First-principles data

LiCaBi [Pnma, orthorhombic] by r²SCAN+rVV10 -> effective electron mass in the b direction 0.34 m₀, electron effective mass m_e* along the c direction 0.51 m₀, m_e* along a 1.1 m₀
LaOsRhB2 [F222, orthorhombic] by r²SCAN -> shortest Os–B distance 2.07 Å, shortest Rh–B distance 2.14 Å, shortest La–B distance 2.91 Å, shortest La–Rh distance 3.06 Å
CdZnSeS [P3m1] by r²SCAN -> bulk modulus K 62 GPa
ZnMnGa4Se8 [C2, monoclinic] by r²SCAN+rVV10 -> Ga 4p orbital occupancy per atom 1.7, Se 4p orbital occupancy per atom 4.6, occupied Se 4p band centre relative to the VBM -2.42 eV